First-principles data

tetragonal ordered CdTe0.8Se0.2 (I-4, #82) by derived from HSE06, and from the study of doping limits (r2SCAN+rVV10, against HSE06's band edges) -> Fermi energy range ΔEF between the two doping limits 2.09 eV
kesterite-type CCdTS by derived from HSE06, and from the study of doping limits (r2SCAN, against HSE06's band edges) -> Fermi energy range ΔEF between the two doping limits 0.54 eV
orthorhombic Ta2Pt3S8 (tantalum platinum sulfide) (Pbam, #55) by derived from HSE06, and from the study of doping limits (r2SCAN+rVV10, against HSE06's band edges) -> Fermi energy range ΔEF between the two doping limits 2.40 eV
orthorhombic HfGeSe3 (Pnma, #62) by derived from HSE06, and from the study of doping limits (r2SCAN+rVV10, against HSE06's band edges) -> Fermi energy range ΔEF between the two doping limits 1.28 eV